{"compound": "TaV3Ga2C2 (11-20)", "space_group": "P3m1, trigonal", "system": "d_slab = 5.9 Å", "method": "DFT-r2SCAN", "surface energy [J/m²]": 2.71}